DFT results

compound; symmetry; theory; result
Ca4Ga4Al2O12(O2); C2, No. 5; HSE06; atomic volume 15.4 Å³/atom
Li3BiZn2O6; Fddd, No. 70; r2SCAN+rVV10; "shear modulus μ 62 GPa; Young modulus 157 GPa"